According to DFT-r2SCAN, an O atom (bonded to 2 In and 1 Zn at 1.86 to 2.15 Å) in reduced-density amorphous InGaZnO4 (ρ = 5.53 g cm⁻³) (melt-quench model no. 5, without defects) (remark: such values missed their lab check; a learned potential made the glass) has a C_Q(¹⁷O) of 4.85 MHz and an electric-field-gradient (EFG) asymmetry η of 0.06.